## orthorhombic Cu2SnSSe2 (space group Cmc2_1, no. 36)
HSE06 results
conduction-band effective mass: 0.08 m0

## tetragonal Pb4CdS5 (110) surface (space group I4, no. 79), 19.4 Å film
TM results
E_vac − E_CBM: 3.22 eV

## tetragonal BaAgAl3 (space group I4mm, no. 107), Ag_Al^{0} defect (5-fold site), 25-atom cell
r2SCAN results
avg. 1NN radial relaxation around the defect (+ outward, − inward): 0.307 angstrom
max. displacement of host atoms: 0.406 angstrom

## triclinic Y4SeS7 (space group P1, no. 1)
r²SCAN+D3(BJ)-ATM results
calculated VBM–CBM gap: 2.11 eV

## tetragonal BeSnSb2 (space group I-42d, no. 122)
PET-OMAD-S (machine-learned potential) results
cell volume per atom: 27.5 Å³ per atom

## tetragonal VRu3Ge2 (space group P4/mmm, no. 123)
PBEsol results
total magnetic moment per atom: 0.12 Bohr magnetons per atom

## monoclinic Ti3Al7 (110) surface (space group C2/m, no. 12), 3.7 Å film
r²SCAN+rVV10 results
remark: doubtful: it includes the strain energy of another functional's geometry
surface energy σ: 2.02 J/m²

## orthorhombic Ta2NiPd3Au2 (space group C222, no. 21)
BEEF-vdW results
cell volume per atom: 15.9 Å³ per atom

## B19 WIr
PBEsol results
N(E) within ~0.4 eV of E_F: 0.625 states/eV per atom

## thortveitite-type manganese pyroarsenate (110) surface, 15.7 Å film
BLYP+U results
remark: not the ground state; doubtful: it includes the strain energy of another functional's geometry
surface energy σ: 0.22 J/m²

## cubic Y2RhPd (110) surface (space group Fm-3m, no. 225), 7.3 Å film
HSE06 results
calculated VBM–CBM gap: 0.00 eV

## orthorhombic CaNiGa4 (space group Pmma, no. 51)
optB88-vdW results
N(E) within ~0.4 eV of E_F: 0.317 states/eV per atom